DFT results

Crystal, Case, Theory, Remark, "Si solution energy E_sol (α-cristobalite as source, monoclinic ZrO₂ as by-product) [eV per Si]", Dopant-induced shift in the vacuum-level step ΔE_vac (dopant side minus far side) [eV]
freestanding (001)-oriented monoclinic ZrO₂ (P21/c) thin film with a thickness of 6 cation layers, "2×1 lateral cell (54 Å²), no adsorbates, 1 substitutional Si at Zr sites, dopants in cation layer 1 from the surface", LDA on r2SCAN+rVV10 geometries, not checked against measurements, -0.860, -0.22